Computed values

ilmenite-type MnSnO3 [R-3, No. 148], (0001) face by r2SCAN+U => surface energy σ 0.75 J/m^2
H1 In1 O2 [Pmn21, No. 31] by HSE06+D3 => formation enthalpy -1.50 eV atom⁻¹
As1 Mg1 P1 Sn1 [I212121, No. 24] by a fit to the RPA's screening (on r2SCAN's bands) => reciprocal screening length 1.15 Å⁻¹
V3P [P42/n] by DFT-r2SCAN => minimum plasma frequency over all directions 1.73 eV, maximum plasma frequency over all directions 1.81 eV, a-axis plasma frequency 1.81 eV, plasma frequency along the b axis 1.81 eV, c-axis plasma frequency 1.73 eV, rms Fermi velocity 1.58 10⁵ m/s
La2Zn6Ge3 [P-62m] by DFT-r2SCAN => magnetic moment per atom 0.00 Bohr magnetons per atom
Cu3 Pd1 Sr4 [P-6m2, No. 187] by DFT-r2SCAN => smallest principal value of the phonon-limited resistivity tensor at 300 K 13.43 μΩ-cm, electrical resistivity anisotropy ratio (max/min) 1.06, phonon contribution to the resistivity at 77 K (Ziman formula, r2SCAN meta-GGA) 2.72 μΩ-cm, phonon-limited (1/ρ)(dρ/dT) at T = 300 K from r2SCAN 0.347 % per K, electron transport lifetime τ_tr at 300 K (Drude model, r2SCAN) 26.5 fs, intraband plasma energy at the r2SCAN level 3.68 eV
Ho2Fe2Si2C [C2/m] by r2SCAN+rVV10 => calculated density 7.94 g/cm³, energy relative to the most stable decomposition products -42 meV/atom, density of states at the Fermi level 0.34 per eV per atom
VSbO5 [C2/c] by r2SCAN+rVV10 => V/N 14.1 Å^3/atom
Al1 Li1 Pd6 [Fm-3m, No. 225] by DFT-r2SCAN => formation enthalpy -0.44 eV atom⁻¹
Ba1 Ga2 O7 Sb2 [R32, No. 155], (0001) face by DFT-r2SCAN => surface energy σ 0.65 J/m^2
In3 P1 S3 [Cmc21, No. 36] by DFT-r2SCAN => calculated smallest direct band-gap energy E_g,dir 1.54 eV
Ga3 Pt1 Y1 [I4mm, No. 107] by the Boltzmann equation for a metal (on r2SCAN's electron-phonon coupling, with PBEsol's spin-orbit correction) => electron mean free path λ (300 K) 5.2 nm, phonon-limited electrical resistivity at 300 K 29.49 μΩ-cm, r2SCAN square-wire resistivity ρ (w = 8 nm, T = 300 K, any SOC correction included) 44.5 μΩ-cm, r2SCAN Drude scattering time τ of electrons at 300 K, including any SOC correction 6.4 fs, maximum-to-minimum directional resistivity ratio from r2SCAN with any spin-orbit coupling correction 1.18, phonon-limited resistivity at 300 K along the most conductive direction (r2SCAN, with any spin-orbit correction) 28.02 μΩ-cm